Computed values

SiH3 adsorbed on Ir(111), with a quarter layer of O in fcc hollows (2×2), coverage 0.98 per nm², intact
functional: RPBE
remark: at best metastable, as a reacted form is lower in r2SCAN+rVV10
shortest adsorbate–surface Si–Ir distance: 2.44 Å

amorphous Si3N4 with 4.3 NH2 and 4.3 NH per nm², F atom (bonded to Si of the surface) of reacted hexafluorobutadiene (split into C4F5 (on N) and F (on Si)), coverage 0.86 per nm²
functional: HSE06 ΔSCF on r2SCAN+rVV10 geometries
remark: not checked against measurements; one small patch, and a learned potential made the glass; the surface is metastable, as it has a lower form; other products may be lower
F 1s core-electron binding energy shift (ΔCEBE) from F attached to C by a bond of 1.31 Å in gaseous C₄F₆: -5.23 eV

the reaction CH2C(C)C(C)CHO* → CH2C(C)C(C)CO* + H* on Ru(0001)
functional: harmonic transition-state theory on optB88-vdW//rev-vdW-DF2
remark: the same calculation in rev-vdW-DF2 missed its lab check on barriers
log₁₀ of the forward rate constant kf (s⁻¹) at 200 °C: 6.9
log₁₀ of the forward rate constant kf (s⁻¹) at 300 °C: 8.1
log₁₀ of the forward rate constant kf (s⁻¹) at 400 °C: 9.0
log10 of the reverse rate coefficient in s⁻¹ per surface site at 300 °C, for unit coverages of the reacting species: 8.0

SiI2 adsorbed on Co/Si-terminated CoSi(100)
functional: r2SCAN+rVV10//rev-vdW-DF2
remark: the same calculation in rev-vdW-DF2 missed its lab check on binding energies; some starts fell apart, so it may be short-lived; the slab's lower magnetic state isn't used
ΔG_ads (harmonic approximation, 200 °C, 10 Pa): -2.65 eV
ΔG_ads (harmonic approximation, 300 °C, 10 Pa): -2.38 eV
ΔG_ads (harmonic approximation, 400 °C, 10 Pa): -2.11 eV

α-cristobalite SiO2(101) with 4.9 single silanols per nm², reaction O-SiH2(NEt2)* + H → O-SiH2* + HNEt2 (ligand's removal by a hydrogen atom; following O-H* + SiH2(NEt2)2 → O-SiH2(NEt2)* + HNEt2; the grafted Si is bonded to one O of the surface), 1.63 nm² cell
functional: r2SCAN+rVV10
ZPE correction to the reaction energy, separated reactants → separated products: 0.17 eV

AlN(0001) with θ(NH₂) = 0.75 and θ(NH₃) = 0.25 per top-layer Al atom, reaction Hacac → C5H7O2* + H* (Hacac = acetylacetone (enol)), 1.00 nm² cell, gas at 10 Pa
functional: transition-state theory on optB88-vdW//r2SCAN+rVV10
remark: r2SCAN+rVV10 missed its lab check on sticking probabilities; from a constrained structure, not a true saddle; the polar slab has an unscreened field; the product can fall back, so it assumes a further step that takes 1 s; with estimated vibrations
base-10 logarithm of the per-site net rate in s⁻¹ at 150 °C, assuming no competing reactions: -6.1
base-10 logarithm of the per-site net rate in s⁻¹ at 250 °C, assuming no competing reactions: -7.4
base-10 logarithm of the per-site net rate in s⁻¹ at 350 °C, assuming no competing reactions: -8.3
base-10 logarithm of the per-site net rate in s⁻¹ at 450 °C, assuming no competing reactions: -8.9

pristine Pt(111), full inhibitor layer of butylphosphonic acid (bound by BuPO3H2 → PC4H10O3* + ½ H2), 1.67 nm² cell, 4.8 molecules per nm²
functional: r2SCAN+rVV10
remark: the full layer is bonded otherwise than a lone molecule
average C-Pt distance in the surface bonds: 2.07 Å
average Bader partial charge of the largest surface-bound fragment of a molecule: -0.02 e
change in surface dipole moment per simulation cell from the uninhibited surface (positive when its positive end faces outward): -0.55 e Å

(Gd, Nb) co-doped monoclinic Hf₀.₅Zr₀.₅O₂ (P21/c) with 12.5% Gd and 12.5% Nb on the cation sites, stress-free, one quasi-random Hf12Zr12Gd4Nb4O64 cell
functional: GGA-PBEsol
remark: not checked against measurements
energy referenced to the polar Pca21 structure: -33.1 meV per formula unit